Calculated properties

in-plane Pt diffusion at the Ir(111)/TiN(111) coincidence interface (Ti-terminated TiN), 16:13 surface unit cells, twist angle 13.9°, in-plane strain in TiN of 0.8% and 0.8% | RPBE (remark: the same calculation in r2SCAN missed its lab check; an idealized interface; metastable, as the host can rebuild around the defect) | ΔE for moving the solute from its most stable bulk Ir site to the segregation site (negative = downhill) -0.35 eV
F at the Σ7 (321)[-111] symmetric tilt grain boundary in fcc Ir, 1.21 solute atoms per nm² | PBEsol (remark: the same calculation in r2SCAN missed its lab check) | E_seg at the most stable site (reference: most stable site in bulk Ir, negative = bound) -1.64 eV
Th diffusion along the coincidence interface of Ir(111) with bcc Ta(110), 6:5 interface supercell, azimuthal rotation 19.5°, misfit strain of 0.8% and -1.3% taken up by Ta | r2SCAN (remark: this method missed its lab check; an idealized interface) | ΔE for moving the solute from its most stable bulk Ir site to the segregation site (negative = downhill) -0.78 eV